First-principles data

DFT-r2SCAN gives Au2RuY5 (Pbam) a mean net atomic charge of Y from Bader analysis of 1.49 e, a mean net atomic charge of Ru from Bader analysis of -2.82 e and a mean net atomic charge of Au from Bader analysis of -2.31 e. DFT-r2SCAN predicts that Li2Sr2AsP (P-6m2) has a CBM effective mass of 0.47 m0.